Simulation summary

## gaseous Ni(CO)3(OH2)⁺, doublet, cation of: aquatricarbonylnickel
ωB97X-D3(BJ) results
Ni partial atomic charge (Hirshfeld): 0.18 e
Hirshfeld fragment charge of each CO ligand: 0.18 e
Hirshfeld charge on the aqua ligand: 0.27 e
Hirshfeld spin population on the Ni atom: 0.93
Hirshfeld spin population per carbonyl ligand: 0.01
Hirshfeld spin population on the aqua ligand: 0.03

## gaseous NiCl2(PH3)⁻, doublet, anion of: dichloro(phosphine)nickel
ωB97X-D3(BJ) results
Ni partial atomic charge (Hirshfeld): -0.08 e
Hirshfeld partial charge on each chlorine atom: -0.49 e
Hirshfeld charge on PH3: 0.07 e
Hirshfeld spin population on the Ni atom: 0.91
Hirshfeld spin on each Cl: 0.03
phosphine ligand Hirshfeld spin population: 0.02

## gaseous Ni(N2)⁺, doublet, cation of: (dinitrogen)nickel
ωB97X-D3(BJ) results
Ni partial atomic charge (Hirshfeld): 0.75 e
Hirshfeld charge on the dinitrogen ligand: 0.25 e
Hirshfeld spin population on the Ni atom: 0.99
Hirshfeld spin population on the dinitrogen ligand: 0.01

## gaseous Ni(CO)3(SMe2)⁺, doublet, cation of: tricarbonyl(dimethyl sulfide)nickel
ωB97X-D3(BJ) results
Ni partial atomic charge (Hirshfeld): 0.08 e
algebraically smallest Hirshfeld charge of an individual carbon monoxide ligand: 0.17 e
most positive Hirshfeld fragment charge of any coordinated CO: 0.20 e
Hirshfeld charge on the dimethyl sulfide ligand: 0.39 e
Hirshfeld spin population on the Ni atom: 0.88
lowest integrated Hirshfeld spin density on a single carbonyl ligand: 0.01